[r2SCAN] TiAu2 (space group #139): total spin moment per cell = 4.994 μ_B, largest on-site spin moment = 0.489 μ_B
[EV93] tetragonal barium tungsten oxide, Rb_Ba, 1 in 4: total spin moment per cell = 0.998 μ_B, largest on-site spin moment = 0.084 μ_B
[HISS] Mg2Ti3AlS8 (space group R-3m), neutral Mg-on-Ti antisite, 28-atom cell: total spin moment per cell = 4 μ_B, largest on-site spin moment = 0.875 μ_B
[mTASK] CuAlCl4 (space group I-4), Ge substituting for Al, 1 in 5: total spin moment per cell = 1 μ_B, largest on-site spin moment = 0.170 μ_B
[r²SCAN+rVV10] silver tetracyanoborate (AgBC4N4) (space group #215), Al_Ag, 1 in 4: total spin moment per cell = 2 μ_B, largest on-site spin moment = 0.096 μ_B
[PBEsol] double perovskite Ca2NiWO6, S_O (site 3 of 3), 1 in 24: total spin moment per cell = 8 μ_B, largest on-site spin moment = 1.565 μ_B
[r2SCAN] Ag2CdGeS4 (space group Pmn21), Re substituting for Ge, 1 in 4: total spin moment per cell = 1 μ_B, largest on-site spin moment = 0.504 μ_B
[rVV10] MnTe2S6 (space group #12), neutral F_i, 27-atom cell: total spin moment per cell = 10 μ_B, largest on-site spin moment = 3.391 μ_B
[rVV10] skippenite (Bi2Se2Te) (space group R-3m), Re substituting for Bi, 1 in 14: total spin moment per cell = 2.06 μ_B, largest on-site spin moment = 1.286 μ_B
[optB88-vdW] Cd2GeAs4 (space group #62), Mn_Ge, 1 in 4 (remark: doubtful: the moment doesn't fit the electron count, so bands are partly filled on this k-mesh): total spin moment per cell = 3.402 μ_B, largest on-site spin moment = 3.691 μ_B
[vdW-DF2] Ta3N5 (space group Cmcm), Re substituting for Ta (site 2 of 2), 1 in 18: total spin moment per cell = 1.994 μ_B, largest on-site spin moment = 1.173 μ_B
[r2SCAN] murdochite-type Mg6MnO8, neutral V_O (5-fold site), 30-atom cell: total spin moment per cell = 6 μ_B, largest on-site spin moment = 3.049 μ_B
[HSE12] NbMoS3Se (space group #8), Bi_Se (next to 3 Mo), 1 in 6 (remark: doubtful): total spin moment per cell = 1 μ_B
[r2SCAN] Ba2ZrTiO6 (space group #225), vanadium incorporated on the Ti sublattice, 1 in 4: total spin moment per cell = 1 μ_B, largest on-site spin moment = 0.851 μ_B
[r2SCAN] LaAlWO6 (space group #149), Ce_La, 1 in 6: total spin moment per cell = 1 μ_B, largest on-site spin moment = 0.960 μ_B
[r2SCAN] Sr2Zn2P3 (space group P-1), Pb substituting for P (4-fold site), 1 in 12 (remark: doubtful): total spin moment per cell = 0.222 μ_B, largest on-site spin moment = 0.036 μ_B
[PBEsol] Ba2LaRuO6 (space group R-3), S substituting for O, 1 in 18 (remark: not the ground state): total spin moment per cell = 8.999 μ_B, largest on-site spin moment = 1.657 μ_B
[r²SCAN+rVV10] LiTl2FeF6 (space group #225), neutral V_F, 40-atom cell: total spin moment per cell = 19 μ_B
[r2SCAN] Ca4NiO6 (space group #167), Sc_Ca (8-fold site), 6.25% Sc: total spin moment per cell = 1 μ_B, largest on-site spin moment = 0.496 μ_B
[r2SCAN] Fr2PoCl4Br2 (space group #139), neutral V_Br, 36-atom cell: total spin moment per cell = 0.998 μ_B, largest on-site spin moment = 0.328 μ_B
[PBEsol] orthorhombic cadmium orthostannate, Ru_Cd, 1 in 8 (remark: doubtful: the moment doesn't fit the electron count, so bands are partly filled on this k-mesh): total spin moment per cell = 0.562 μ_B, largest on-site spin moment = 0.387 μ_B
[r2SCAN] K3VO8 (space group #121), W_V, 1 in 4: total spin moment per cell = 1 μ_B, largest on-site spin moment = 0.495 μ_B
[rVV10] spinel magnesium orthogermanate, Si_O, 1 in 32: total spin moment per cell = 1.999 μ_B, largest on-site spin moment = 0.530 μ_B
[r²SCAN+rVV10] hexagonal diamond Si (space group P63/mmc), Mn substituting for Si, 1 in 72: total spin moment per cell = 3.067 μ_B, largest on-site spin moment = 3.493 μ_B